DFT results

HSE06@PBE predicts that orthorhombic CdInAlO4 (Imma) (ε_biax = +1.5% in the (001) plane) has a calculated minimum direct band gap of 2.753 eV.
SevenNet-0 (machine-learned potential) predicts that HfZrN2 (P4/mmm) (+2% uniaxial strain along [100], other dimensions held) has an E_strained − E_unstrained of 5.670 meV per atom and a stress along the uniaxial loading direction (positive for tension) of 7.470 GPa.
DFT (r2SCAN) gives monoclinic SnReSe4 (P2/m) (remark: doubtful: it includes the strain energy of another functional's geometry) a formation energy from the elements of -0.23 eV atom⁻¹.
DFT (r2SCAN) predicts that ScAl2GaO6 (R3) has an atomic volume of 9.6 A^3/atom.
DFT (PBE) predicts that tetragonal NbZrWN3 (I4mm) has a mass density of 10.24 g/cc, an average nearest-neighbor distance ⟨d_NN⟩ of 2.171 Å, a unit cell dimension a of 3.149 Å, a lattice parameter c of 13.40 Å and a ⟨d⟩ from the W site to its 6 NNs of 2.227 Å.
SevenNet-0 (machine-learned potential) gives hexagonal Zn2Al2O5 (P6_3/mmc) a formation energy from the elements of -2.26 eV atom⁻¹.
PBE+D4 predicts that trigonal In5GaP6 (P3m1) has an average electron effective mass of 0.07 m_e.
Stillinger-Weber (force field) gives trigonal CdHgZnTe3 (P3m1) (+1.6% strain along [11-20], no Poisson relaxation) an E_strained − E_unstrained of 1.941 meV per atom and a stress along the uniaxial loading direction (positive for tension) of 1.201 GPa.
DFT (PBEsol) predicts that BaPSe3 (P21/c) (on the lattice of BaPS3) has an average nearest-neighbor distance ⟨d_NN⟩ of 2.388 Å and an average first-shell bond length around the Se site of 2.183 Å.
DFT (PBE) gives trigonal InGaAlAs3 (P3m1) a B_0 of 56 GPa.
PBE+U gives Fe2V4O13 (Fmmm) a net magnetic moment μ of 0.53 Bohr magnetons per atom.
WC predicts that tetragonal NbNi2In (P4/mmm) has a DOS within ~0.2 eV of E_F of 0.741 states/eV per atom and a mean magnitude of the group velocity on the Fermi surface of 3.067 10⁵ m/s.
PBE0@PBE predicts that cubic Ba2AlTaO6 (Fm-3m) has a calculated bandgap energy of 6.14 eV.
RPBE predicts that cubic ScSb (Fm-3m) (in the ScAs lattice) has a calculated bandgap energy of 0.00 eV.
DFT (PBEsol) gives tetragonal ZrVC2 (P4/mmm) (ε_biax = +3% in the (001) plane) a unit cell dimension a of 3.238 Å, a lattice parameter c of 4.327 Å, a mass density of 6.083 g/cc, an average nearest-neighbor distance ⟨d_NN⟩ of 2.163 Å, a shortest V–neighbor distance in the first coordination shell of 2.163 Å and a longest V–neighbour distance in the first coordination sphere of 2.290 Å.
CHGNet 0.3.0 (machine-learned potential) predicts that rhombohedral InGaO3 (R-3) (ε_biax = +0.5% in the (0001) plane) has an E_strained − E_unstrained of 0.439 meV per atom and an average in-plane stress (σ_xx + σ_yy)/2 (tensile > 0) of 1.238 GPa.